Computed values

[GGA-PBE] trigonal Cu₂Al₃ (space group P3̄m1, trigonal), neutral H interstitial defect, cell size N_atoms = 30: largest shift of a host atom = 0.084 Å
[GGA-PBE] In5P2As3 (space group Imm2), neutral O interstitial, 30-atom cell: largest shift of a host atom = 0.590 Å
[GGA-PBEsol] NiO (space group R-3m), neutral H interstitial, 28-atom cell: largest shift of a host atom = 0.284 Å
[GGA-PBEsol] B1 CsF, neutral H interstitial defect, cell size N_atoms = 32: largest shift of a host atom = 0.970 Å
[GGA-PBEsol] LaPd2Zn (space group P63/mmc), neutral C interstitial, 32-atom cell: largest shift of a host atom = 0.371 Å
[GGA-PBE] cubic SiAs₂, neutral Si self-interstitial, cell size N_atoms = 24: largest shift of a host atom = 1.064 Å
[GGA-PBEsol] WCoSi4 (space group P4/mmm), neutral Co interstitial, 24-atom cell: largest shift of a host atom = 0.191 Å
[GGA-PBEsol] monoclinic ordered In₀.₃₇₅Al₀.₆₂₅P (space group Cm, monoclinic), neutral In self-interstitial, cell size N_atoms = 32: largest shift of a host atom = 0.282 Å
[GGA-PBEsol] monoclinic Cd₃Ga₂O₆ (space group Cm, monoclinic), neutral Cu interstitial defect, cell size N_atoms = 33: largest shift of a host atom = 1.978 Å
[GGA-PBEsol] monoclinic ordered AlP₀.₇₅As₀.₂₅ (space group Pm, monoclinic), neutral P self-interstitial, cell size N_atoms = 32: largest shift of a host atom = 1.135 Å
[GGA-PBEsol] tetragonal ScGe₂NbO₈ (space group I4̄, tetragonal), neutral vacancy on the O sublattice (site 2 of 2), cell size N_atoms = 24: largest shift of a host atom = 0.414 Å
[GGA-PBE] rhombohedral ordered Ta₀.₅Nb₀.₅C (space group R3̄m, rhombohedral), neutral O interstitial defect, cell size N_atoms = 28: largest shift of a host atom = 0.330 Å
[GGA-PBEsol] hexagonal Ti₂GaAs₃ (space group P6̄m2, hexagonal), neutral Ga self-interstitial, cell size N_atoms = 24 (remark: doubtful: the cells may differ in a second way, such as a distortion that only some of them made, so their differences needn't come from the stated change): largest shift of a host atom = 2.001 Å
[PBE+D3(BJ)] WMoS4 (space group P-3m1), neutral S interstitial, 48-atom cell: largest shift of a host atom = 2.397 Å
[GGA-PBE] orthorhombic MgCd₂ZnS₂O₂ (space group Amm2, orthorhombic), neutral Zn self-interstitial, cell size N_atoms = 32: largest shift of a host atom = 1.566 Å
[GGA-PBEsol] InAlN2 (space group P3m1), neutral Al interstitial, 36-atom cell: largest shift of a host atom = 0.932 Å
[GGA-PBE] monoclinic InAu₇O₄ (space group C2/m, monoclinic), neutral H interstitial defect, cell size N_atoms = 36: largest shift of a host atom = 0.675 Å
[GGA-PBE] tetragonal CuO (space group P4₂/mmc, tetragonal), neutral O self-interstitial, cell size N_atoms = 32: largest shift of a host atom = 0.689 Å
[GGA-PBE] Al4As3Sb (space group R3m), neutral Al interstitial, 32-atom cell: largest shift of a host atom = 0.133 Å
[GGA-PBE] tetragonal Na₂MnCoAs₂ (space group P4̄m2, tetragonal), neutral Na self-interstitial, cell size N_atoms = 24 (remark: doubtful): largest shift of a host atom = 0.363 Å
[GGA-PBE] cubic NaAg₂ (space group Fd3̄m, cubic), neutral O interstitial defect, cell size N_atoms = 24: largest shift of a host atom = 0.207 Å
[GGA-PBE] tetragonal BaSrNb₂O₆ (space group P4/mmm, tetragonal), neutral H interstitial defect, cell size N_atoms = 30: largest shift of a host atom = 0.562 Å
[GGA-PBEsol] orthorhombic ordered GaP₀.₂₅As₀.₇₅ (space group Amm2, orthorhombic), neutral P self-interstitial, cell size N_atoms = 32: largest shift of a host atom = 0.895 Å
[GGA-PBEsol] rhombohedral ordered Ge₀.₅Si₂.₅N₄ (space group R3̄m, rhombohedral), neutral H interstitial defect, cell size N_atoms = 28: largest shift of a host atom = 0.128 Å
[GGA-PBEsol] cubic perovskite RbMgH₃, neutral Mg self-interstitial, cell size N_atoms = 40: largest shift of a host atom = 1.183 Å
[GGA-PBE] In5P4As (space group Cm), neutral In interstitial, 30-atom cell: largest shift of a host atom = 0.338 Å
[GGA-PBE] MoN (space group P63/mmc), neutral C interstitial, 32-atom cell: largest shift of a host atom = 0.519 Å
[GGA-PBEsol] alpha-quartz GeO₂ (space group P3₂21, trigonal), neutral F interstitial defect, cell size N_atoms = 27: largest shift of a host atom = 0.850 Å
[rev-vdW-DF2] trigonal ordered MoS₀.₂₅Te₁.₇₅ (space group P3m1, trigonal), neutral Cu interstitial defect, cell size N_atoms = 36: largest shift of a host atom = 0.371 Å
[GGA-PBE] tetragonal KNaBr₂F₈ (space group I422, tetragonal), neutral Li interstitial defect, cell size N_atoms = 24: largest shift of a host atom = 1.186 Å
[GGA-PBE] orthorhombic B₄NP₃ (space group Pmm2, orthorhombic), neutral B self-interstitial, cell size N_atoms = 32: largest shift of a host atom = 1.399 Å
[PBE+D3(BJ)] rhombohedral HfZrN₂Cl₂ (space group R3m, rhombohedral), neutral Zr self-interstitial, cell size N_atoms = 24: largest shift of a host atom = 0.150 Å